First-principles data

[r2SCAN+rVV10] short-circuited CoSi₂(001)/Hf₀.₅Zr₀.₅O₂(001)/CoSi₂(001) capacitor with a ferroelectric Pca2_1 film and Si-terminated electrodes, 8 cation planes thick, ordered alloy, fluorite-type CoSi2 strained to fit the film, abrupt single-domain model, polarization counted from cubic fluorite, with 1 O added for each outermost cation at its top interface, polarized toward the top interface, at the interface that the polarization points toward (remark: not checked against measurements; the electrode is strained by up to 5.1%; an electrode reconstructed): interfacial O–Si contact density (O in the film, Si in the electrode) = 15.1 per nm², shortest distance from a film oxygen atom to an electrode silicon atom = 1.70 Å, ⟨d⟩ of O(film)–Si(electrode) contacts = 1.72 Å, interfacial Hf–Si contact density (Hf in the film, Si in the electrode) = 15.1 per nm², shortest distance from a film hafnium atom to an electrode silicon atom = 3.30 Å, ⟨d⟩ of Hf(film)–Si(electrode) contacts = 3.32 Å